Simulation summary

Calculations on Si: silicon with 1 As added and 2 Si removed, structure 6dce01 with PBEsol yield a ΔE vs. initial structure of -0.69 eV.